hafnium zirconium titanium nitride HfZr2TiN4 (C2/m), (010) facet, d_slab = 7.9 Å by DFT-r2SCAN -> work function 3.2 eV